Calculated properties

Formula & System & Functional & Remark & First vertical ionization energy [eV] & IE_ad (cation made up of loosely associated fragments) [eV] & Vertical EA [eV] & AEA to a weakly bound anionic complex of fragments [eV] & VDE (anion optimizes to a loose complex of fragments) [eV] \\
\hline
gaseous TiF4(py) & name: tetrafluoro(pyridine)titanium & r2SCAN-D4//ωB97X-D3(BJ) & not checked against measurements & 10.40 & 9.48 & 0.82 & 0.70 & 2.46 \\